Computed values

We ran r²SCAN on AlLa2O4 [P2_1/c, monoclinic] and found that its calculated band gap is 2.6 eV.